Calculated properties

hydroxylated h-La2O3(0001) with 10.0 OH nm⁻², surface O atom (bonded to H and La, and to Al of the adsorbate; 1.1 Å above the adsorbate-free surface's top heavy atom) beside the adsorbed product of the step O-H* + O-AlMe(OiPr)* → (O)2Al(OiPr)* + CH4 (earlier: AlMe2(OiPr) monomer binds at O-H and loses Me as CH4), at a coverage of 0.83/nm²
functional: r2SCAN on r2SCAN+rVV10 geometries
remark: one of several forms of this termination; the surface is metastable, as it has a lower form; the product may have lower forms; a little less sure, as it converged slowly
Bader charge of O (with the core hole, counting its charge): -0.84 e

wurtzite ZnO (space group P63mc), Al on Zn's site next to a vacancy of Zn, charge -1, C1 symmetry, local vibrational mode: the highest of 7 found about its light atoms, mainly a stretch of O-Al
functional: HSE06 at r2SCAN's lattice
remark: its lab check passed, but had no case like this; the defect has a further local mode, which wasn't calculated
harmonic wavenumber: 813 cm-1

O interstitial near the amorphous HfO2/monolayer WS2 interface, 0.1 Å into the monolayer WS2 from interface 1, bonded to 1 S at charge 0, bonded to 1 H + 1 Hf at charge -2
functional: r2SCAN+rVV10
remark: one site in one model; the defect moves or rebonds away from this site; the same calculation in HSE06 missed its lab check
transition level above valence band of monolayer WS2 (0/-2): 0.79 eV

silicon (Si), S_Si–Au_Si complex, charge 0, spin 1/2, about Cs symmetry, nucleus: Si with 3 Si at 2.32 to 2.36 Å and 1 Au at 2.38 Å, 2.38 Å from the atom with the most spin, mean of 2 alike
functional: PBEsol on HSE06 geometries
remark: the isotropic part lacks core polarization
isotropic ²⁹Si hyperfine coupling a: -73.3 MHz
axial ²⁹Si hyperfine coupling b (A∥ = a + 2b): -16.3 MHz

NbAl3 (space group I4/mmm), He trapped at a vacancy of Nb, He next to 12 Al
functional: r2SCAN meta-GGA
remark: rough, from a coarse k-mesh
relaxation volume: 0.8 Å³

surface-hydroxylated (0001) α-Al2O3 (areal density of bridging OH = 15.3 nm⁻²), Cl atom (in Cl3Ta; bonded to Ta; accepting an H bond from O; one of 2 alike) of the adsorbed product of the step O-H* + O-TaCl4* → (O)2TaCl3* + HCl (earlier: TaCl5 binds at O-H and loses Cl as HCl), at a coverage of 0.73/nm²
functional: HSE06 ΔSCF on r2SCAN+rVV10 geometries
remark: not checked against measurements; the product may have lower forms
core-level Cl 2p3/2 binding-energy shift (relative to Cl bonded to Ta in gaseous TaCl5, a mean over 5 such atoms): -3.39 eV

β-silicon nitride, Pd_Si defect, charge +1, spin 1/2, about Cs symmetry, nucleus: N with 3 Si at 1.73 to 1.74 Å, 4.51 Å from the atom with the most spin, mean of 2 alike
functional: HSE06 hybrid DFT
isotropic ¹⁴N hyperfine coupling a: 3.96 MHz
axial ¹⁴N hyperfine coupling b (A∥ = a + 2b): 2.01 MHz
quadrupole coupling eQVzz/h of ¹⁴N: -2.12 MHz
field-gradient asymmetry η: 0.19
net spin on the atom (in its Voronoi cell): 0.035 electrons
net s spin on the atom (in its PAW sphere): 0.002 electrons

clean Ir(111), ordered monolayer of the carboxylic acid C12H25NO2 (R-COOH → RCOO* + ½ H2, R = 11-aminoundecyl), surface density 3.93 molecules per nm², 1 in each cell
functional: r2SCAN+rVV10 on rev-vdW-DF2 geometries
remark: not checked against measurements
work function of the uncoated surface: 5.63 eV

CH3OH* dissociation into CH2OH* + H* on the Rh(111) surface at an acac coverage of 1.9 nm⁻², 1.57 nm² cell, acac: acetylacetonate
functional: rev-vdW-DF2
remark: this method missed its lab check on clean surfaces' barriers; the barrier may be too high, as the path starts above the reactants' lowest state
activation barrier from the adsorbed reactant: 0.77 eV
reverse activation barrier from the separately adsorbed products: 0.60 eV

amorphous InGaZnO4 (cooled at 270 K/ps), O atom (bonded to 2 Ga and 1 Zn; 2.05 Å from the defect) at interstitial H (charge +1; as a hydroxyl; nearest metals Zn at 2.6 Å, In at 2.6 Å, In at 2.7 Å, Zn at 2.9 Å and Ga at 3.2 Å)
functional: r2SCAN meta-GGA
remark: not checked against measurements; a learned potential made the glass; includes a lasting rearrangement of the glass; without the cell's charged background, about 0.2 eV higher per unit of positive charge; with the core hole its sign may differ
initial-state O 1s binding-energy shift (relative to its element's mean in the defect-free film): 0.58 eV
initial-state O 1s binding-energy shift (relative to the same atom without the defect): 0.32 eV

H elimination from adsorbed CH2CHCH2 to adsorbed CH2CHCH on Si-terminated RhSi(011) (MnP-type, lattice axes b < a < c) carrying 6.3 Cl/nm², slab cell with a surface area of 1.58 nm²
functional: harmonic transition-state theory on RPBE//rev-vdW-DF2
remark: the barrier may be too low, as DFT didn't follow the whole path
log10 of the forward rate constant in s⁻¹ (200 °C): 2.4
log10 of the forward rate constant in s⁻¹ (300 °C): 4.3
log10 of the forward rate constant in s⁻¹ (400 °C): 5.7
log10 of the backward rate constant in s⁻¹ (300 °C, per site at unit coverages): 3.5

orthorhombic (Pca2_1) ZrO2(111) ferroelectric capacitor with Ru(0001) electrodes at zero bias, 6 cation planes thick, hcp Ru strained to fit the film, abrupt single-domain model, polarization counted from cubic fluorite, with 1/2 O removed and 1/2 F added for each outermost cation at its top interface, polarized away from the top interface
functional: PBEsol with a finer k-mesh on r2SCAN+rVV10 geometries
remark: the same calculation in HSE06 missed its lab check
electron barrier (interface that the polarization points away from): 1.17 eV
electron barrier (interface that the polarization points toward): 1.59 eV
hole barrier (interface that the polarization points away from): 2.64 eV
hole barrier (interface that the polarization points toward): 2.22 eV